At the LAK on r2SCAN geometries level, an O atom (bonded to 4 In; 2.88 Å from the defect) at an O vacancy holding one H (charge +1; as H on metal; the missing O was bonded to 3 In and 1 Ga; nearest metals Ga at 1.7 Å, In at 2.3 Å, In at 2.6 Å, In at 2.7 Å and In at 3.3 Å) in amorphous oxide with a metal composition of In:Ga:Zn = 3:1:1 (remark: such values missed their lab check; a learned potential made the glass) shows a quadrupole coupling C_Q of ¹⁷O of 3.28 MHz. At the transition-state theory on RPBE//r2SCAN+rVV10 level, the reaction H* + H* → H2(g) (recombinative desorption; both atoms leave one Si atom) with both atoms from the first of two neighbouring top atoms that aren't dimerised (SiH-H and SiH-H) on H-covered Si(001)-2×1 (2.36 nm² cell) (remark: r2SCAN+rVV10 missed its lab check on barriers) shows a log10 of the rate constant of crossing the barrier in s⁻¹ (400 °C) of 0.0, a log10 of the rate constant of crossing the barrier in s⁻¹ (600 °C) of 3.1, a log10 of the rate constant of crossing the barrier in s⁻¹ (800 °C) of 5.1 and a log10 of the rate constant of crossing the barrier in s⁻¹ (1000 °C) of 6.4. At the DFT (r2SCAN) level, an In atom (bonded to 6 O; to 5 O without the defect; 2.59 Å from the defect) at interstitial H (charge -1; as a hydroxyl; nearest metals In at 2.5 Å, In at 2.6 Å, In at 2.6 Å, In at 2.7 Å and In at 3.0 Å) in amorphous ternary oxide containing indium and zinc in a mole ratio of 5 to 1 (remark: not checked against measurements; a learned potential made the glass; it may ionize in a larger cell; metals trap two of the electrons, and in HSE06 such forms are almost never as stable as charge +1; includes a lasting rearrangement of the glass; without the cell's charged background, about 0.2 eV higher per unit of positive charge; with the core hole its sign may differ) shows an initial-state In 1s binding-energy shift (relative to its element's mean in the defect-free film) of 0.14 eV and an initial-state In 1s binding-energy shift (relative to the same atom without the defect) of -0.07 eV. At the B2GP-PLYP-D3(BJ)//ωB97X-D3(BJ) level, gaseous ZnEtF (name: ethylfluorozinc) (remark: not checked against measurements) shows an adiabatic ionization energy of 9.80 eV. At the r2SCAN+rVV10 level, a surface Ru atom (bonded to 9 Ru, and to Cl of the adsorbate; 1.2 Å below the adsorbate-free surface's top heavy atom; one of 2 alike) beside intact adsorbed TaCl5 on Ru(0001) with one hcp-bound O atom per four top-layer Ru atoms (2×2 periodicity) (coverage 0.99 per nm²) shows a shortest bond length Ru-Ru of 2.59 Å, a longest bond length Ru-Ru of 2.73 Å and a bond length Ru-Cl (to the adsorbate) of 2.49 Å. According to ωB97X-D3(BJ), gaseous MgEt(OH)⁺ (doublet, cation of: ethyl(hydroxo)magnesium) has a Mg-C distance (center to ligand) of 2.274 Å, a Mg-O distance of 1.722 Å and a C-Mg-O angle of 168 degrees. According to LAK ΔSCF on r2SCAN geometries, a Ga atom (neighbours O at 1.86, 1.87, 1.89, 2.07 and 2.21 Å; nearest metal Ga at 2.72 Å; 3.47 Å from the defect) at interstitial H (charge +1; as a hydroxyl; nearest metals Ga at 2.3 Å, Ga at 2.6 Å, Ga at 2.6 Å, Ga at 2.7 Å and Ga at 2.9 Å) in amorphous ternary oxide containing indium and gallium in a mole ratio of 1 to 5 (remark: not checked against measurements; a learned potential made the glass; without the cell's charged background, about 0.2 eV higher per unit of positive charge) has a core-level Ga 2p binding-energy shift (relative to its element's mean in the defect-free film) of 0.73 eV. At the LAK + Boltzmann transport level, Y-terminated D019 Al3Y(10-10) with a flat, clean surface (cut with its top layer 0.24 Å above the next (Al) layer, primitive surface cell) (remark: the same calculation in r2SCAN missed its lab check on pure metals) shows a diffuseness 1 - p of electron scattering (share of drift momentum lost, 0 if specular) of 0.177, an added resistivity times thickness per surface of a thick film (averaged over current directions) of 4.96 μΩ cm nm, an added resistivity times thickness per surface of a thick film (current along [0001]) of 1.72 μΩ cm nm, an added resistivity times thickness per surface of a thick film (current along [1-210]) of 8.21 μΩ cm nm, a diffuseness 1 - p of electron scattering (share of drift momentum lost, 0 if specular) (before relaxation) of 0.192 and an added resistivity times thickness per surface of a thick film (if it were fully diffuse) of 28.05 μΩ cm nm. At the RPBE//rev-vdW-DF2 level, the reaction CH3C(CH2)CH3* → CH3C(CH2)CH2* + H* on Cu(111) (remark: the reactant is unbound in this method, so this means little) shows an activation barrier from the adsorbed reactant of 1.34 eV. According to HSE06 (relaxed in HSE06), H interstitial in low-density amorphous InGaZnO$_{4}$ (5.24 g/cm³) (168-atom sample no. 7) (remark: a learned potential made the glass; the activation energy is too high, to judge by measurements) has a long-range migration barrier from the deepest site (charge +1) of 1.43 eV. At the r2SCAN on PBEsol geometries level, substitutional Mo on the Al site at the 1/2⟨110⟩ edge dislocation in aluminum (Al) (Fm$\bar{3}$m) (Burgers vector 1/2⟨110⟩, line along ⟨112⟩, glide plane (111), one defect per 9.8 Å of line) (remark: this method missed its lab check; only the best place tried, as it's hardly bound or is repelled) shows a binding energy to the dislocation (positive if they attract) of -0.07 eV. According to RPBE//rev-vdW-DF2, Al(Me-amd)I adsorbed on Al-terminated θ-CuAl2(001) (Me-amd: N,N'-dimethylacetamidinate) (remark: the same calculation in rev-vdW-DF2 missed its lab check) has a formation energy (against Al(s), CH4(g), NH3(g), HI(g) and H2(g)) of 3.08 eV.